Simulation summary

GAM predicts that an isolated sheet of MgI$_2$ (space group #156) (1 layer) has a directionally averaged hole effective mass (harmonic mean) of 0.625 m_0. LDA gives ScOCl (space group #59) (remark: doubtful) a directionally averaged hole effective mass (harmonic mean) of 0.894 m_0. PBEsol predicts that Sn$_2$SrCs$_2$S$_4$ (space group #12) has a directionally averaged hole effective mass (harmonic mean) of 0.593 m_0, a G$_H$ of 10.19 GPa, a VRH Young's modulus of 26.77 GPa, a polycrystalline Poisson's ratio ν (Hill average) of 0.314 and an isotropic aggregate V$_P$ of 2.967 km s⁻¹. vdW-DF predicts that Sr$_6$Si$_2$SO (space group #12) has a directionally averaged hole effective mass (harmonic mean) of 0.226 m_0. r2SCAN+rVV10 predicts that HfMo2O8 (space group P-3m1) has a directionally averaged hole effective mass (harmonic mean) of 2.578 m_0. r²SCAN predicts that LaAgOSe (space group P4/nmm) has a directionally averaged hole effective mass (harmonic mean) of 0.537 m_0. PBEsol predicts that Ba4SnS5 (space group I4/m) has a directionally averaged hole effective mass (harmonic mean) of 0.552 m_0 and a median of the optical transition energies of 4.352 eV. rVV10 gives an isolated sheet of Sb$_2$SSeI$_2$ (space group #6) (2 layers) a directionally averaged hole effective mass (harmonic mean) of 1.154 m_0.